Computed values

Crystal; Symmetry; System; Theory; Result
CsRbLi2Hg2Te4; Cmm2; -; rev-vdW-DF2; energy of formation -0.77 eV per atom
orthorhombic ZnGeN2; -; ε_[100] = +2%, uniaxial; DFT-PBEsol; static permittivity 10.8